DFT results

* Ti-Co-Al compound Ti2CoAl [R3m, rhombohedral]: MACE-MPA-0 (machine-learned potential) (remark: doubtful: it relaxed to a cell whose proportions differ from the given one's by over 8%) C11 151.2 GPa, C12 74.90 GPa, C13 90.35 GPa, C33 170.0 GPa, C44 18.74 GPa
* strontium magnesium rhodium oxide (Sr2MgRhO6) [I4/m, tetragonal]: MACE-MPA-0 (machine-learned potential) (remark: not the ground state) C11 193.6 GPa, C12 74.07 GPa, C13 80.78 GPa, C33 196.4 GPa, C44 -49.24 GPa
* YSrO2I [I4mm, tetragonal]: HSE06 C11 111.4 GPa, C12 28.00 GPa, C13 15.34 GPa, C33 49.85 GPa, C44 -24.23 GPa
* YH2Cl [P6/mmm, hexagonal]: PET-MAD-S 1.6 (machine-learned potential) C11 115.0 GPa, C12 52.11 GPa, C13 -8.44 GPa, C33 253.9 GPa, C44 -11.58 GPa
* ZnIn8 [I4/mmm]: PET-OMAD-S (machine-learned potential) C11 51.79 GPa, C12 35.30 GPa, C13 41.36 GPa, C33 39.66 GPa, C44 11.69 GPa
* Zr-Ag compound Zr3Ag5 [P4/mmm, tetragonal]: EAM (force field) (remark: doubtful: it relaxed to a cell whose proportions differ from the given one's by over 8%) C11 96.21 GPa, C12 100.6 GPa, C13 93.99 GPa, C33 117.2 GPa, C44 48.82 GPa
* cadmium tin selenide (Cd3SnSe4) [I-42m, tetragonal]: PBEsol (remark: doubtful: the cell is unstable against strain in DFT) C11 54.31 GPa, C12 43.24 GPa, C13 42.67 GPa, C33 53.83 GPa, C44 -6.97 GPa
* Ti6O2N [P42/mnm, tetragonal]: MACE-MPA-0 (machine-learned potential) (remark: doubtful: the cell is unstable against strain in DFT) C11 199.5 GPa, C12 232.1 GPa, C13 118.5 GPa, C33 365.2 GPa, C44 121.0 GPa
* Ti-Pd-Ni-Ga compound TiPdNiGa [F-43m, cubic]: SevenNet-0 (machine-learned potential) C11 136.5 GPa, C12 157.3 GPa, C44 30.40 GPa
* Ca4FeO5 [I4/m]: MACE-MPA-0 (machine-learned potential) C11 137.5 GPa, C12 138.1 GPa, C13 65.57 GPa, C33 199.1 GPa, C44 67.80 GPa
* zirconium molybdate [P-3m1, trigonal]: rev-vdW-DF2 (remark: doubtful: two programs disagree under rev-vdW-DF2) C11 102.2 GPa, C12 68.66 GPa, C44 7.40 GPa
* Mg-Ag-Al compound MgAg4Al2 [R-3m, rhombohedral]: EAM (force field) (remark: doubtful: it relaxed to a cell whose proportions differ from the given one's by over 8%) C11 135.7 GPa, C12 73.89 GPa, C13 57.05 GPa, C33 145.5 GPa, C44 14.18 GPa
* Ta-Cu compound TaCu [P4/nmm, tetragonal]: PET-MAD-S 1.6 (machine-learned potential) C11 233.0 GPa, C12 107.1 GPa, C13 147.8 GPa, C33 203.9 GPa, C44 70.78 GPa
* francium silver tin fluoride (FrAgSnF6) [P312, trigonal]: PET-MAD-S 1.6+D3(BJ) (machine-learned potential) C11 39.36 GPa, C12 39.05 GPa, C13 22.58 GPa, C33 27.34 GPa, C44 9.79 GPa
* rubidium indium bromide (Rb2InBr5) [P4/mmm, tetragonal]: PET-MAD-S 1.6 (machine-learned potential) C11 26.54 GPa, C12 2.39 GPa, C13 4.56 GPa, C33 46.20 GPa, C44 -0.56 GPa, highest zone-center phonon frequency of the computed cell 196.1 1/cm
* Ni2Pd2AsP [P4mm, tetragonal]: PET-OMat-S (machine-learned potential) C11 168.3 GPa, C12 125.4 GPa, C13 133.8 GPa, C33 248.8 GPa, C44 15.87 GPa
* BaAu3Si [R3m]: PET-OMAD-S (machine-learned potential) (remark: doubtful: the cell is unstable against strain in DFT) C11 110.3 GPa, C12 104.8 GPa, C13 54.19 GPa, C33 90.60 GPa, C44 2.49 GPa
* barium iron phosphide (BaFeP) [P4/nmm, tetragonal]: PET-OMat-S (machine-learned potential) C11 111.5 GPa, C12 11.61 GPa, C13 0.81 GPa, C33 1.31 GPa, C44 0.20 GPa
* Ti-Al-Pb compound Ti6AlPb [P-3m1, trigonal]: PET-OMAD-S (machine-learned potential) C11 136.3 GPa, C12 126.1 GPa, C13 68.30 GPa, C33 195.0 GPa, C44 33.86 GPa, highest zone-center phonon frequency of the computed cell 309.6 1/cm
* InAu2SbBi2 [R3m, rhombohedral]: PET-OMat-S (machine-learned potential) C11 68.09 GPa, C12 59.32 GPa, C13 62.70 GPa, C33 69.68 GPa, C44 9.09 GPa
* francium platinum hydride (Fr2PtH2) [I4/mmm, tetragonal]: PBEsol C11 29.82 GPa, C12 15.00 GPa, C13 5.77 GPa, C33 27.29 GPa, C44 -0.99 GPa
* strontium niobium oxide (Sr3Nb2O8) [R-3m, rhombohedral]: SevenNet-0 (machine-learned potential) C11 101.1 GPa, C12 46.85 GPa, C13 68.73 GPa, C33 190.9 GPa, C44 -9.73 GPa, highest zone-center phonon frequency of the computed cell 850.1 1/cm
* indium gallium telluride (InGa2Te4) [I-42m, tetragonal]: PBEsol (remark: doubtful: the cell is unstable against strain in DFT) C11 35.81 GPa, C12 19.11 GPa, C13 22.13 GPa, C33 30.46 GPa, C44 13.59 GPa
* LiFe3C [Pm-3m]: r²SCAN (remark: doubtful) C11 51.36 GPa, C12 179.9 GPa, C44 -79.16 GPa
* Ba-Pt-Al compound Ba2Pt2Al [R-3m, rhombohedral]: SevenNet-0 (machine-learned potential) C11 67.37 GPa, C12 30.23 GPa, C13 -0.05 GPa, C33 0.06 GPa, C44 -0.02 GPa
* YPo [Fm-3m, cubic]: PET-MAD-S 1.6 (machine-learned potential) C11 120.3 GPa, C12 15.35 GPa, C44 -2.41 GPa
* rubidium manganese bromide [P63/mmc, hexagonal]: r²SCAN (remark: not the ground state) C11 30.05 GPa, C12 10.54 GPa, C13 5.89 GPa, C33 40.60 GPa, C44 -2.23 GPa, maximum site-projected spin moment 4.592 μB [lab value: ordered moment 3.6 μB (CsNiCl3 type, for Mn, extrapolated to 0 K, neutron diffraction)]
* tetragonal YNbO4 [I41/a]: SevenNet-l3i5 (machine-learned potential) (remark: doubtful: the cell is unstable against strain in DFT) C11 228.2 GPa, C12 111.7 GPa, C13 71.45 GPa, C33 194.5 GPa, C44 34.44 GPa
* CsCl-type MgPd [Pm-3m, cubic]: EAM (force field) C11 93.05 GPa, C12 102.1 GPa, C44 72.28 GPa
* tin platinum oxide (SnPtO4) [I41md, tetragonal]: MACE-MPA-0+D3(BJ) (machine-learned potential) C11 349.3 GPa, C12 32.50 GPa, C13 147.7 GPa, C33 410.8 GPa, C44 79.44 GPa
* Sc-Zr-Rh-Zn compound ScZr2Rh4Zn [R-3m, rhombohedral]: PBEsol (remark: doubtful: the cell is unstable against strain in DFT) C11 244.8 GPa, C12 167.7 GPa, C13 132.7 GPa, C33 272.8 GPa, C44 7.70 GPa
* Cs-K-Cu-Bi compound Cs4KCuBi2 [R-3m, rhombohedral]: PBEsol C11 22.58 GPa, C12 11.82 GPa, C13 3.47 GPa, C33 32.92 GPa, C44 2.26 GPa, highest zone-center phonon frequency of the computed cell 214.2 1/cm